We ran TASK on a silicon vacancy (V_Si) in the vicinity of the Si(110)-SiO2 interface (site with 4 bonded Si neighbours, 6.7 Å into Si from interface 1) (remark: one site in one model; shallow levels aren't counted; a nearby site is lower; a lower state of another sort isn't counted) and found that its stable defect charge at EF − EV = 0, with EV that of Si is 0.00 e and its stable charge state at the Si CBM is -2 e.